Q: What does r2SCAN+rVV10 give for the etch step *TaOF + *F → TaOF2(g) (the Ta is an adatom, and takes F from the terrace) on Ta(110) with 0.8 F per nm² on its terrace (1.23 nm² cell)?
A: The Ta-F distance at the transition state (a bond that the reaction forms) is 2.37 Å, the Ta-F distance at the transition state (a bond that the reaction breaks, shortest of 3) is 2.21 Å, the Ta-F distance at the transition state (a bond that the reaction breaks, longest of 3) is 4.63 Å and the lower bound on the transition state's imaginary frequency is 98 cm-1.